First-principles data

r2SCAN+rVV10 predicts that C2H2AgClN2S2 (space group P212121) has a V_zz at the Ag nucleus of -3.63 ×10²¹ V/m², a quadrupole asymmetry parameter for silver of 0.71, a V_zz at the Cl nucleus of -3.63 ×10²¹ V/m², a quadrupole asymmetry parameter for chlorine of 0.43, a Cl quadrupolar coupling constant C_Q (absolute value) of 7.16 MHz and a highest pure quadrupole resonance frequency of chlorine of 3.69 MHz.

r2SCAN+rVV10 predicts that Sr3ScP3 (space group P21/c, No. 14) has a V_zz at the Sc nucleus of 2.89 ×10²¹ V/m², a quadrupole asymmetry parameter for scandium of 0.05, a Sc quadrupolar coupling constant C_Q (absolute value) of 15.4 MHz and a highest pure quadrupole resonance frequency of scandium of 3.29 MHz.